Computed values

Crystal, Space group, Functional, Electron effective mass m* [mₑ]
SrSc2O4, "C2/m, monoclinic", rev-vdW-DF2, 1.85